crystal  case  theory  remark  result
an O vacancy with added N near the interface of amorphous HfO2 on amorphous SiO2 (model 2)  0.3 Å into the amorphous HfO2 from interface 1  TASK  one site in one model; a metastable level in HSE06; the glass itself may hold the carrier; a nearby site is lower; a lower state of another sort isn't counted; the same calculation in HSE06 missed its lab check  Fermi level above the amorphous HfO₂ VBM at which charge states +3 and +2 have equal formation energy 0.54 eV
an O vacancy near the interface of amorphous HfO2 on amorphous Al2O3  3.0 Å into the amorphous HfO2 from interface 1, at a site bonded to 3 Hf  TASK  one site in one model; not converged with the cell's size; a lower structure may be missing; the same calculation in HSE06 missed its lab check  Fermi level above the amorphous HfO₂ VBM at which charge states +2 and 0 have equal formation energy 3.58 eV